With r2SCAN+rVV10, we obtain for the reaction O-Sn(NMe2)3* + O3 → O-Sn(NMe2)2(NMeCH2-OOOH)* (oxidant's insertion; following O-H* + Sn(NMe2)4 → O-Sn(NMe2)3* + HNMe2; the grafted Sn is bonded to one O of the surface) on low-cristobalite SiO₂(101) with 4.9 single silanol groups per square nanometre (1.63 nm² cell) a C-O internuclear distance across the new bond in the optimized product structure of 1.49 angstrom and a H-O internuclear distance across the new bond in the optimized product structure of 0.98 angstrom.